First-principles data

| Formula | Symmetry | Case | Method | Remark | Result |
|---|---|---|---|---|---|
| Al$_2$O$_3$(0001) (α phase, clean surface) | - | C atom (bonded to 3 H and N) of intact adsorbed HNEtMe, coverage 0.73 per nm² | HSE06 ΔSCF on r2SCAN+rVV10 geometries | not checked against measurements | core-level C 1s binding-energy shift (relative to C bonded to 3 H and N in gaseous HNEtMe) 0.22 eV |
| AlN, layered hexagonal, buckling suppressed by constraint, cation-site dopants Be (25%) and Si (25%) | - | stress-free, one quasi-random Al24Be12Si12N48 cell | r2SCAN+rVV10 | - | Bader charge of Al (average) 2.53 e; Bader charge of Be (average) 1.75 e; Bader charge of Si (average) 3.17 e; Bader charge of N (average) -2.49 e |
| 3-atom iron cluster supported on monolayer PtSe$_2$ in the 1T phase | - | unreacted with the surface | r2SCAN+rVV10 | this method missed its lab check; rests on an intact structure that is metastable against reacting with the surface | energy of the non-flat (heaped or upright) geometry referenced to the flat-lying geometry 0.43 eV |
| hexagonal La2O3 | P-3m1 | Hf on La's site next to a vacancy of La, charge -3, spin 1/2, about C1 symmetry, nucleus: La with 7 O at 2.32 to 2.76 Å, 6.77 Å from the atom with the most spin | r2SCAN on HSE06 geometries | not fully relaxed; probably depends on the cell's size; the isotropic part lacks core polarization | isotropic part of the ¹³⁹La hyperfine tensor 19.8 MHz; anisotropic ¹³⁹La hyperfine coupling constant b (A∥ = a + 2b) -0.39 MHz |
| amorphous In-Ga-Zn oxide (In:Ga:Zn = 1:3:2) | - | 16 O atoms (those within 4 Å of the defect) at an O vacancy with one H 3.9 Å away (charge -1; as H on metal; the missing O was bonded to 2 Ga and 1 Zn; the metals nearest to the vacant site are Zn at 1.2 Å, Ga at 1.8 Å, Ga at 2.2 Å, Zn at 3.1 Å and Zn at 3.6 Å) | r2SCAN | not checked against measurements; a learned potential made the glass; metals trap two of the electrons, and in HSE06 such forms are almost never as stable as charge +1; includes a lasting rearrangement of the glass; without the cell's charged background, about 0.2 eV higher per unit of positive charge | average O 1s XPS binding-energy shift (initial-state approximation, referenced to the same atoms without the defect) 0.03 eV |
| gas-phase reaction between Si(CH$_3$)$_4$ and atomic Br yielding Si(CH$_2$)(CH$_3$)$_3$ and HBr by abstraction | - | - | CCSD(T)//ωB97X-D3(BJ) | - | enthalpy of reaction at 298 K 57.2 kJ mol⁻¹ |
| non-crystalline In-Zn oxide of metal composition In:Zn = 1:2 | - | O atom (of a hydroxyl; neighbours Zn at 1.99 Å (which has 4 O), Zn at 2.03 Å (4 O), Zn at 2.12 Å (6 O); H at 0.986 Å; 0.99 Å from the defect) at interstitial H (charge +1; as a hydroxyl; nearest metals Zn at 2.3 Å, Zn at 2.4 Å, In at 2.5 Å, Zn at 2.5 Å and Zn at 2.6 Å), 1 eV broadening, energy scale calibrated to ZnO's measured peak | r2SCAN with half a core hole | such values missed their lab check; a learned potential made the glass | O K-edge XANES onset energy at σ = 0.25 Mb 533.76 eV; E$_{centroid}$ (O K-edge XAS, 528–548 eV) 540.28 eV; energy of the sole O K-edge XANES peak 539.6 eV |
| 3C-SiC | F-43m | Pt on Si's site, net spin 1 μB at charge +1 and 2 μB at charge 0 | HSE06 | the spin is unsure | (+/0) defect level above the top of the valence band 1.21 eV; (+/0) defect level below the bottom of the conduction band 1.02 eV |
| cubic yttrium oxide | - | N–vacancy defect pair (N$_{\mathrm{O}}$–V$_{\mathrm{Y}}$), charge 0, spin 1, on the Y site with 6 O at a mean 2.28 Å, about C1 symmetry, nucleus: Y with 5 O at 2.16 to 2.29 Å and 1 N at 2.70 Å, 2.7 Å from the atom with the most spin | HSE06 | the isotropic part lacks core polarization | ⁸⁹Y isotropic hyperfine coupling constant -5.59 MHz; Y-89 axial HFCC b (A∥ = a$_{iso}$ + 2b) -1.16 MHz |
| zircon-type hafnium silicate | - | F–P defect pair (F$_{\mathrm{O}}$–P$_{\mathrm{Si}}$), charge -1, spin 1/2, about C1 symmetry, nucleus: P with 3 O at 1.66 to 1.78 Å and 1 Si at 2.45 Å, part of the defect and with the most spin | PBEsol on HSE06 geometries | this charge is never the stable one | atomic spin population (Voronoi partitioning) 0.463 electrons |
| a Ge dangling bond (backed by two Si and one Ge) near the interface of SiO2 on relaxed Si0.5Ge0.5(001) | - | 0.5 Å into the Si0.5Ge0.5 from interface 2, total charge 0, reaction: Ge-H → bare Ge + H in a nearby bond | HISS | one path at one site in one model; the climb out of an intermediate well exceeds this barrier; more than one step, with one saddle converged; the products have a lower arrangement; the same calculation in HSE06 missed its lab check | backward barrier 0.39 eV |
| the aqueous cleavage of the Al-N bond of Al(NH2)2(NH3)-NHAl(NH2)2(NH3) (a cluster model of AlN) by HF2⁻ | - | 3 further explicit waters, etchant at 1 mol/L, a path on which the metal first binds the new group | LC-ωPBE-D3(BJ)/SMD//B3LYP-D4 | this method missed its lab check; the change with temperature is unreliable; the metal has fewer neighbors than in many solids, so may react far more easily than its film; the metal may hold too few waters; ωB97M-V's barriers on metals are below measured ones; forms with a further bridge, which can be much lower, were left out | log10 of the reaction rate per bond in 1/s from the Eyring equation at 80 °C with 1 M etchant 5.7 |